DFT results

Formula  Space group  Case  Theory  Calculated VBM–CBM gap [eV]
Nb4W3Al  Pmmm, #47  -  r2SCAN  0.00
ScGaZnO4  R3m, #160  +0.75% biaxial strain in the (0001) plane  HISS  5.16